Calculated properties

| Crystal | Space group | Theory | Result |
|---|---|---|---|
| CuMnP2S6 | C2 | r2SCAN+rVV10 shifted to the HSE06 gap | refractive index for 589 nm light polarised parallel to the b-axis 0.05; refractive index (589 nm, nearly ⊥ bc plane) 1.03; refractive index at 3° from [001] at a wavelength of 589 nm 2.34 |
| YFeO4 | I41/amd | r2SCAN+U shifted to the HSE06 gap | refractive index for 589 nm light polarised normal to the c axis 3.26; refractive index along the c axis at 589 nm 4.33 |